FeCsO₂ (#122) by r²SCAN linear response, Monte Carlo => Néel point calculated by the linear-response method 1053 K